Compound & Space group & experiment & Functional & Remark & Result \\
\hline
Y$_2$O$_5$C & C2/c & - & HSE06 & - & theoretical E$_g$^dir 6.16 eV \\
NiHf(BO3)2 & R-3 & - & r2SCAN & - & theoretical E$_g$^dir 3.28 eV; theoretical energy gap including spin-orbit interaction 3.24 eV \\
Y$_3$Si$_6$N$_{11}$ & P4bm & - & r2SCAN & - & theoretical E$_g$^dir 3.53 eV \\
TlNaO$_2$ & R$\bar{3}$m & - & HSE06 & - & theoretical E$_g$^dir 1.96 eV; theoretical energy gap including spin-orbit interaction 1.83 eV; D$_{calc}$ 8.04 g/cm3; decomposition energy (negative if stable) -129 meV/atom \\
Zn$_3$I$_2$O$_9$ & R3 & - & HSE06 & - & theoretical E$_g$^dir 3.01 eV; theoretical energy gap including spin-orbit interaction 2.92 eV \\
CdMg$_2$S$_3$ & C2/m & - & HSE06 & - & theoretical E$_g$^dir 2.66 eV \\
Li2Mg3Ge2Se8 & Pc & - & HSE06 & - & theoretical E$_g$^dir 2.75 eV; theoretical energy gap including spin-orbit interaction 2.66 eV \\
BeMg$_2$AsCl$_3$ & P$\bar{3}$m1 & - & HSE06 & - & theoretical E$_g$^dir 2.44 eV \\
orthorhombic InLaO$_3$ & - & - & HSE06 & - & theoretical E$_g$^dir 4.31 eV; theoretical energy gap including spin-orbit interaction 4.31 eV \\
ReCuO$_4$ & Cmcm & - & r2SCAN+U+rVV10 & - & theoretical E$_g$^dir 1.52 eV \\
Ra$_2$Ba$_2$O$_7$ & P4/nmm & - & HSE06 & - & theoretical E$_g$^dir 3.34 eV; theoretical energy gap including spin-orbit interaction 3.04 eV; D$_{calc}$ 6.92 g/cm3; decomposition energy (negative if stable) 11 meV/atom \\
Sm6MoO12 & R-3 & - & HSE06 & 4f levels left out & theoretical E$_g$^dir 3.76 eV \\
Sc$_2$Ba$_2$O$_5$ & Pc & - & HSE06 & - & theoretical E$_g$^dir 3.07 eV; theoretical energy gap including spin-orbit interaction 3.07 eV \\
GaSCl & R3m & - & HSE06+D3 & - & theoretical E$_g$^dir 3.96 eV; theoretical energy gap including spin-orbit interaction 3.91 eV; D$_{calc}$ 3.32 g/cm3; decomposition energy (negative if stable) -21 meV/atom \\
Cs2CaSiTe4 & I-42m & - & HSE06 & - & theoretical E$_g$^dir 2.46 eV; theoretical energy gap including spin-orbit interaction 2.18 eV \\
Al$_3$Ba$_3$As$_5$ & R$\bar{3}$c & - & HSE06 & - & theoretical E$_g$^dir 1.99 eV; theoretical energy gap including spin-orbit interaction 1.94 eV \\
In$_2$YSbO$_7$ & Cmcm & - & HSE06 & - & theoretical E$_g$^dir 3.42 eV; theoretical energy gap including spin-orbit interaction 3.32 eV \\
Ca$_4$SrO$_5$ & C2/m & - & r2SCAN & - & theoretical E$_g$^dir 4.35 eV \\
Cu$_2$SrO$_2$ & I4$_1$/amd & optical gap = 3.3 eV (tetragonal, direct, approximate) & HSE06 & - & theoretical E$_g$^dir 3.14 eV \\
Ti$_4$CrO$_{11}$ & P2$_1$/m & - & HSE06 & - & theoretical E$_g$^dir 2.76 eV \\
NaAlSe2 & C2/c & - & HSE06 & - & theoretical E$_g$^dir 3.42 eV; theoretical energy gap including spin-orbit interaction 3.41 eV \\
Al$_2$MgCaLi$_2$N$_4$ & P2$_1$ & - & HSE06 & - & theoretical E$_g$^dir 4.37 eV \\
Zn$_2$Si$_3$O$_8$ & P4$_3$32 & - & HSE06 & - & theoretical E$_g$^dir 6.21 eV \\
In$_2$RbCsS$_4$ & C2/c & - & HSE06 & - & theoretical E$_g$^dir 3.26 eV; theoretical energy gap including spin-orbit interaction 3.23 eV \\